- LaGaAl3 (space group I4mm), (100) surface, 4.3 Å film: LDA (remark: doubtful) density of electronic states g(E) within roughly 0.2 eV on either side of the Fermi level 0.705 states/eV per atom
- FeIr2Ni8 (space group C2/m), (001) surface, 10.9 Å film: HISS (remark: doubtful: the run may have ended in a false, metastable or unconverged electronic or spin state) density of electronic states g(E) within roughly 0.2 eV on either side of the Fermi level 0.179 states/eV per atom, electron spin polarization in an energy window around EF 18.10 %
- RhAu4 (space group I4/m, tetragonal): optPBE-vdW density of electronic states g(E) within roughly 0.2 eV on either side of the Fermi level 0.657 states/eV per atom
- Hf6ZrTi2 (space group P6/mmm, hexagonal), (11-20)-oriented surface, t_film = 9.7 Å: r2SCAN density of electronic states g(E) within roughly 0.2 eV on either side of the Fermi level 1.347 states/eV per atom
- LaRh4Sn6 (space group I-42m), (001) surface, 4.8 Å film: HSEsol density of electronic states g(E) within roughly 0.2 eV on either side of the Fermi level 0.370 states/eV per atom
- MgAu2Bi (space group P4/mmm, tetragonal): PBEsol+D3 density of electronic states g(E) within roughly 0.2 eV on either side of the Fermi level 0.321 states/eV per atom, average Fermi velocity 9.308 10⁵ m/s
- NiSbAs (space group Pmn2_1, orthorhombic), (110)-oriented surface, t_film = 8.9 Å: LDA density of electronic states g(E) within roughly 0.2 eV on either side of the Fermi level 0.230 states/eV per atom
- NbIr (space group P4/mmm), (101) surface, 11.4 Å film: MS-B86bl (remark: doubtful: the cells may differ in a second way, such as a distortion that only some of them made, so their differences needn't come from the stated change) density of electronic states g(E) within roughly 0.2 eV on either side of the Fermi level 0.612 states/eV per atom
- Hf2ZrNi (space group P4/mmm, tetragonal), (110)-oriented surface, t_film = 6.7 Å: HSE06 density of electronic states g(E) within roughly 0.2 eV on either side of the Fermi level 0.822 states/eV per atom
- MoRu2 (space group C2/m), (110) surface, 10.5 Å film: r2SCAN+SOC density of electronic states g(E) within roughly 0.2 eV on either side of the Fermi level 0.938 states/eV per atom
- TaRh4Al5 (space group P4/mmm, tetragonal): PBEsol density of electronic states g(E) within roughly 0.2 eV on either side of the Fermi level 0.315 states/eV per atom, Hill shear modulus 104.4 GPa, Hill Young's modulus EH 266.8 GPa, elastic constant C11 348.9 GPa, elastic constant C12 116.9 GPa, elastic constant C13 148.7 GPa
- BaIr2GaSn (space group P4/nmm, tetragonal), (100)-oriented surface, t_film = 8.9 Å: r2SCAN density of electronic states g(E) within roughly 0.2 eV on either side of the Fermi level 0.477 states/eV per atom
- Au3Ag2Zn2 (space group C2/m, monoclinic), (001)-oriented surface, t_film = 18.9 Å: PBEsol density of electronic states g(E) within roughly 0.2 eV on either side of the Fermi level 0.312 states/eV per atom
- Ti4WGe3 (space group I4/mcm, tetragonal), (101)-oriented surface, t_film = 11.3 Å: r2SCAN+SOC density of electronic states g(E) within roughly 0.2 eV on either side of the Fermi level 0.799 states/eV per atom
- Hf2Zr3Rh3 (space group Immm, orthorhombic): MS-PBEl density of electronic states g(E) within roughly 0.2 eV on either side of the Fermi level 0.870 states/eV per atom
- PtAu3 (space group R-3m, rhombohedral), (11-20)-oriented surface, t_film = 7.1 Å: LDA (remark: doubtful) density of electronic states g(E) within roughly 0.2 eV on either side of the Fermi level 0.507 states/eV per atom
- PtPd5 (space group C2/m), (100) surface, 6.7 Å film: r2SCAN+SOC density of electronic states g(E) within roughly 0.2 eV on either side of the Fermi level 1.923 states/eV per atom
- Ag2Cu3Al2 (space group C2/m), (001) surface, 6.9 Å film: vdW-DF2 density of electronic states g(E) within roughly 0.2 eV on either side of the Fermi level 0.287 states/eV per atom
- SrPtCuAl5 (space group Imm2, orthorhombic), (010)-oriented surface, t_film = 10.9 Å: r2SCAN+D3(BJ)-ATM+SOC density of electronic states g(E) within roughly 0.2 eV on either side of the Fermi level 0.349 states/eV per atom
- TaV5W6 (space group Immm, orthorhombic), (001)-oriented surface, t_film = 13.0 Å: r2SCAN+SOC density of electronic states g(E) within roughly 0.2 eV on either side of the Fermi level 0.865 states/eV per atom
- CoPdNi2 (space group P-6m2, hexagonal), (11-20)-oriented surface, t_film = 6.4 Å: HSE06 (remark: doubtful: the run may have ended in a false, metastable or unconverged electronic or spin state) density of electronic states g(E) within roughly 0.2 eV on either side of the Fermi level 0.245 states/eV per atom, electron spin polarization in an energy window around EF 17.97 %, largest on-site spin moment 2.149 Bohr magnetons
- Y3PtAu2In3 (space group P-62m, hexagonal), (10-10)-oriented surface, t_film = 19.9 Å: LDA (remark: doubtful) density of electronic states g(E) within roughly 0.2 eV on either side of the Fermi level 0.663 states/eV per atom
- BaSnCuSe3, (001) film, roughly 9 angstroms thick, using the ordered phase's crystallographic axes: PBEsol density of electronic states g(E) within roughly 0.2 eV on either side of the Fermi level 0.584 states/eV per atom
- TaNb2Mo2Si10 (space group Fmmm, orthorhombic), (010)-oriented surface, t_film = 8.0 Å: r2SCAN density of electronic states g(E) within roughly 0.2 eV on either side of the Fermi level 0.398 states/eV per atom
- CaPdCuGa2 (space group I-4m2, tetragonal): HISS density of electronic states g(E) within roughly 0.2 eV on either side of the Fermi level 0.341 states/eV per atom
- Co4Ni, (110) film, approximately 8 Å thick, {210} in cubic notation, with ruthenium replacing the outermost cobalt: r2SCAN density of electronic states g(E) within roughly 0.2 eV on either side of the Fermi level 0.825 states/eV per atom, electron spin polarization in an energy window around EF -56.56 %, largest on-site spin moment 1.966 Bohr magnetons
- CrPd4 (space group I4/m), (001) surface, 3.9 Å film: HSE06 (remark: not the ground state) density of electronic states g(E) within roughly 0.2 eV on either side of the Fermi level 0.346 states/eV per atom, electron spin polarization in an energy window around EF 26.67 %, largest on-site spin moment 3.666 Bohr magnetons
- TaRu, (010) film, around 10 angstroms thick, outermost ruthenium swapped out for cobalt: optB86b-vdW+SOC density of electronic states g(E) within roughly 0.2 eV on either side of the Fermi level 1.147 states/eV per atom, largest on-site spin moment 0.652 Bohr magnetons, largest absolute orbital contribution to an atom's magnetic moment 0.080 Bohr magnetons
- LaPtPdIn (space group P-6m2, hexagonal), (11-20)-oriented surface, t_film = 11.5 Å: HSE06 (remark: doubtful) density of electronic states g(E) within roughly 0.2 eV on either side of the Fermi level 0.404 states/eV per atom
- Zr5NbC5 (space group C2/m), (100) surface, 4.9 Å film: r2SCAN+SOC density of electronic states g(E) within roughly 0.2 eV on either side of the Fermi level 0.572 states/eV per atom
- TaNbMoMn (space group P4mm, tetragonal): r2SCAN+rVV10 density of electronic states g(E) within roughly 0.2 eV on either side of the Fermi level 0.685 states/eV per atom, average Fermi velocity 4.659 10⁵ m/s
- Au4CuGa (space group Cmmm), (010) surface, 10.9 Å film: HSE06 density of electronic states g(E) within roughly 0.2 eV on either side of the Fermi level 0.277 states/eV per atom